Computed values

Compound; Symmetry; Case; Functional; Remark; Result
tetragonal Mn₂GeSe₄; No. 121; at T = 600 K; r2SCAN+rVV10; -; "lattice thermal conductivity (a) 1.3 W/(m K); lattice thermal conductivity (b) 1.3 W/(m K); lattice thermal conductivity (c) 2.3 W/(m K)"
tetragonal ErNi₂Ge₂; No. 139; -; r²SCAN; -; "plasma energy (a) 4.5 eV; plasma energy (c) 5.8 eV"
orthorhombic La₃B₂N₄; No. 71; -; r²SCAN; -; "percent change of axes for 1 percent of volume (a) 0.45; percent change of axes for 1 percent of volume (b) 0.27; percent change of axes for 1 percent of volume (c) 0.28"
rhombohedral Ag₃Sc₃ZrS₈; No. 166; free carriers (electrons); r2SCAN + SOC; The undoped crystal's own electrons and holes change the coefficient by 10 μV/K or more up to 10¹⁸ per cm³ at 900 K, and the second set's often at heavier doping and lower temperature too. Those values hang on the gap, and on giving electrons and holes the same relaxation time. r2SCAN usually makes a gap too narrow. HSE06 gives these bands a gap of 2.13 eV; "Seebeck coefficient at 600 K (doping 1e+18 per cm³) -736 μV/K; Seebeck coefficient at 600 K (doping 1e+19 per cm³) -538 μV/K; Seebeck coefficient at 600 K (doping 1e+20 per cm³) -344 μV/K; Seebeck coefficient at 600 K (doping 1e+21 per cm³) -170 μV/K"